crystal, system, functional, remark, (0/-1) charge transition level above the VBM of Si0.25Ge0.75 [eV]
a Ge vacancy near the interface of SiO2 on relaxed Si0.25Ge0.75(001), "4.7 Å into the Si0.25Ge0.75 from interface 2, at a site bonded to 3 Ge + 1 Si", HISS, one site in one model; includes a wider rearrangement of the stack; not converged with the cell's size; the same calculation in HSE06 missed its lab check, 0.34